Simulation summary

When a PbSb2O6 (10-11)/rhombohedral Al2O3 (01-12) stack is calculated with r2SCAN+rVV10, the work of separation is 1.67 J/m², the shortest distance across is 1.80 Å and the interface dipole is 0.455 eV.
We ran r2SCAN+rVV10 on a film of Ni (111) on ZrO2 (001) (tetragonal zirconia type) (remark: this method failed a lab check: a work of adhesion's change between two substrates) and found that its work of separation is 1.44 J/m², its work of adhesion (at most twice the metal's surface energy) is 1.44 J/m² and its contact angle is 115 degrees. Measurements on Ni on ZrO2 find a work of adhesion of 0.9 J/m² (liquid metal).
We ran r2SCAN+rVV10 on a CuTe (001)/NbSe3 (10-1) stack and found that its work of separation is 0.288 J/m², its shortest distance across is 3.40 Å and its contact potential is -0.0886 eV.
When Cmcm InI(111) on I-42d AgInS2(110) is calculated with r2SCAN+rVV10, the work of separation is 0.519 J/m², the shortest distance across is 2.85 Å and the interface dipole is -0.590 eV.
When I4/mmm Ba2SnO4(001) on Pnma LaYO3(100) is calculated with r2SCAN+rVV10, the work of separation is 0.680 J/m², the shortest distance across is 2.61 Å and the interface dipole is -1.37 eV.
We ran r2SCAN+rVV10 on a NiSb2 (110)/body-centered cubic W (110) stack and found that its work of separation is 3.38 J/m², its shortest distance across is 2.58 Å and its contact potential is -0.281 eV.
We ran r2SCAN+rVV10 on a CuTe (001)/NdMg2 (111) stack and found that its work of separation is 1.66 J/m², its shortest distance across is 2.75 Å and its contact potential is 1.18 eV.
When a film of Sb (0001) on Ti-terminated 211 MAX-structured Ti2SnC (0001) is calculated with r2SCAN+rVV10, the work of separation is 2.14 J/m² and the spacing is 2.31 Å.